Simulation summary

InN in P63mc, basal 90° Shockley partial, Burgers vector 1/3⟨1-100⟩, line along ⟨11-20⟩, glide plane (0001), core structure: glide set, with the double-period reconstruction, dipole array with cores 17 Å apart
functional: r²SCAN
remark: not checked against measurements; the cell has little or no gap, so it may not be converged; depends a little on where the elastic correction puts the line
core energy (core radius b, mean of the In and N cores): 0.483 eV/Å